{"formula": "SrSn2As2", "sg": "R-3m", "xc": "r2SCAN+rVV10", "magnetization M [μB/atom]": 0.00}
{"formula": "PmSn3U", "sg": "Immm, #71", "xc": "DFT-r2SCAN", "ΔHf [eV per atom]": -0.54}
{"formula": "Co2CuSe2", "sg": "P-4m2, #115", "xc": "DFT-r2SCAN", "K0 [GPa]": 74}
{"formula": "AlCu2O4Sc", "sg": "P21/m, #11", "xc": "DFT-r2SCAN", "theoretical smallest valence-to-conduction band separation at the same k-point [eV]": 1.87}
{"formula": "Mg3NiSb", "sg": "P21/m, #11", "xc": "r2SCAN+rVV10", "ΔHf [eV per atom]": -0.20}
{"formula": "Fe2La2O7Sr", "sg": "I4mm, #107", "xc": "HSE06 fit to orders, Monte Carlo", "remark": "classical, and 663 K with the quantum factor", "T_N (HSE06, fit to magnetic configurations) [K]": 474}
{"formula": "zirconium(IV) selenide", "sg": "Fd-3m, #227", "case": "no spin", "xc": "r2SCAN+rVV10", "volumetric mass density [g/cm^3]": 5.30, "cohesive energy [eV per atom]": 5.35, "measured": "ZrSe2 (P-3m1): density = 5.47 g/cm³, cohesive energy = 5.09 eV per atom (heats of formation)"}
{"formula": "Mn3P4RuTi", "sg": "P21/m, #11", "xc": "r2SCAN+rVV10", "volumetric mass density [g/cm^3]": 5.74, "energy relative to the most stable decomposition products [meV per atom]": 66, "cohesive energy [eV per atom]": 4.75, "N(EF) [per eV per atom]": 0.45}
{"formula": "Au2HfPtSr", "sg": "Pnma, #62", "xc": "DFT-r2SCAN", "atomic volume [Å^3/atom]": 23.2}
{"formula": "Cr2Se5Sn", "sg": "P-1, #2", "xc": "r2SCAN+rVV10", "atomic volume [Å^3/atom]": 22.4}
{"formula": "MgSeSn", "sg": "P4/nmm, #129", "xc": "r2SCAN+rVV10", "theoretical energy band gap [eV]": 0.00}
{"formula": "La2FeNiSi2", "sg": "P4/nmm", "case": "double counting: fixed, kelvin: 600", "xc": "PBEsol+DMFT at 600 K with a fixed double counting, paramagnetic", "Eg (DMFT, paramagnetic) [eV]": 0.0, "m*/m_DFT from DMFT": 1.30, "Sommerfeld parameter γ per f.u. in dynamical mean-field theory (DMFT) [mJ/(mol K²)]": 14.9, "largest long-time local moment (z component, paramagnetic DMFT) [μ_B]": 0.60, "max. local √⟨m_z²⟩ (DMFT) [μ_B]": 1.89}
{"formula": "Sr3Cr4O12", "sg": "Im-3m", "xc": "DFT-PBEsol", "volumetric mass density [g/cm^3]": 5.33, "energy relative to the most stable decomposition products [meV per atom]": 124, "N(EF) [per eV per atom]": 0.22}
{"formula": "Cr2Mn3H5", "sg": "C2/m", "xc": "DFT-r2SCAN", "G [GPa]": 116, "Young modulus [GPa]": 266}
{"formula": "ordered In0.25Al0.75N", "sg": "P21, #4", "xc": "DFT-r2SCAN", "atomic volume [Å^3/atom]": 11.5}
{"formula": "Fe4O8Zr", "sg": "C2, #5", "xc": "DFT-r2SCAN", "ΔHf [eV per atom]": -1.97}